Simulation summary

Calculations on one Al atom on an ideal, vacancy-free InSe ML membrane (freestanding) (at the saddle point for penetration through the sheet) with r2SCAN+rVV10 (remark: the spin state depends on the k-mesh) yield a Hirshfeld magnetic moment of Al of 0.01 μ_B and a total magnetization of 1 μ_B. Calculations on free-standing defect-free H-phase MoS2 monolayer with one Al adatom, at 2% biaxial tensile strain (at the site where it adsorbs) with r2SCAN+rVV10 (remark: the spin state depends on the k-mesh) yield a Hirshfeld magnetic moment of Al of 0.01 μ_B and a total magnetization of 1 μ_B. Calculations on Al on free-standing graphene with an O_4 divacancy (O substituting rim carbons) (at the site where it adsorbs) with r2SCAN+rVV10 (remark: the spin state depends on the k-mesh) yield a Hirshfeld magnetic moment of Al of 0.00 μ_B and a total magnetization of 0 μ_B. Calculations on single aluminum adatom on suspended monolayer ZrS2 (1T polytype) without defects (at the saddle point for penetration through the sheet) with r2SCAN+rVV10 (remark: the spin state depends on the k-mesh) yield a Hirshfeld magnetic moment of Al of 0.00 μ_B and a total magnetization of 1 μ_B. Calculations on one Al atom on a free-standing octahedral (1T) SnS2 monolayer missing one S atom from its upper face (landing site for approach from below) with r2SCAN+rVV10 (remark: the spin state depends on the k-mesh) yield a Hirshfeld magnetic moment of Al of 0.01 μ_B and a total magnetization of 1 μ_B.